Simulation summary

Li4SeO5 in C2/c, vanadium replacing Se, substitution level 1/4 | HSE06 | computed maximum gap around the Fermi energy: 2.640 eV | computed HOMO-LUMO gap: 1.727 eV | total spin moment per cell: 1 μB | largest on-site spin moment: 0.566 μB
Ti2PtNiSi2 in R3m | HSE06 | computed maximum gap around the Fermi energy: 1.282 eV | computed HOMO-LUMO gap: 1.282 eV
YCrO4F in C2/m, neutral O vacancy (site 1 of 3), 28-atom cell | LC-ωPBE | computed maximum gap around the Fermi energy: 8.183 eV | computed HOMO-LUMO gap: 8.183 eV | total spin moment per cell: 2 μB | largest on-site spin moment: 1.928 μB
In2Al5As5Sb2 in Cm, Sn substituting for In (site 2 of 2), 1 in 6 | HSE06 | computed maximum gap around the Fermi energy: 0.749 eV | computed HOMO-LUMO gap: 0.000 eV